## La4YAs5 (I4/m)
r²SCAN+rVV10 results
remark: metallic, and in good metals electrons carry most of the heat
bulk over shear modulus: 1.59
longitudinal sound speed: 4.77 km/s
transverse sound speed: 2.79 km/s
mean sound speed: 3.09 km/s
Debye temperature: 302 K
minimum lattice thermal conductivity: 0.62 W/(m K)

## Ni2TiSi (P63/mmc)
DFT-r2SCAN results
field gradient Vzz (Ni): -0.42 ×10²¹ V/m²
field gradient's asymmetry (Ni): 0.00
quadrupole coupling size (Ni): 1.66 MHz
highest NQR line (Ni): 0.830 MHz
field gradient Vzz (Ti): -3.25 ×10²¹ V/m²
field gradient's asymmetry (Ti): 0.00